DFT results

Within r2SCAN meta-GGA, InGeTaO₆ (space group P312, No. 149) is found to have a volume of 11.4 Å3/atom.
Within r2SCAN meta-GGA, zirconium gallium hydride (Zr₃Ga₉H) (space group Cm, No. 8) is found to have a volume of 16.2 Å3/atom.
Within HSE06 hybrid DFT, rutile SnO2 (space group P42/mnm) is found to have a calculated VBM–CBM gap of 2.84 eV. Measurements on it find a band gap of 3.47 eV (298 K).
Pb2NiF6 (space group I4/mmm) was studied in r²SCAN+U, where its density equals 7.99 g/cm3.